- α-quartz SiO2 (P3221), P on Si's site next to a vacancy of O: DFT-HSE06 (remark: P_Si–v_O(+3) may not be converged) binding energy (positive if they attract) (P_Si(+1) + v_O(+2) → P_Si–v_O(+3)) -2.20 eV
- zinc-blende SiGe (F-43m), Sb on Si's site next to interstitial O, an ordered alloy: DFT-HSE06 binding energy (positive if they attract) (Sb_Si(+1) + O_i(0) → Sb_Si–O_i(+1)) -0.06 eV, binding energy (positive if they attract) (Sb_Si(+1) + O_i(0) + 2 e⁻ → Sb_Si–O_i(-1)) 0.09 eV
- alpha-aluminium oxide (R-3c), carbon on the aluminum site complexed with an aluminum monovacancy: PBE0 (remark: C_Al–v_Al(-4) may not be converged; v_Al can rearrange into a lower defect) binding energy (positive if they attract) (C_Al(-1) + v_Al(-3) → C_Al–v_Al(-4)) -0.53 eV
- ferroelectric orthorhombic hafnium dioxide, hafnium–oxygen divacancy: DFT-HSE06 (remark: the host may rearrange around v_Hf–v_O(+1); the host may rearrange around v_Hf(-1); v_Hf can rearrange into a lower defect) binding energy (positive if they attract) (v_Hf(-1) + v_O(+2) → v_Hf–v_O(+1)) 1.78 eV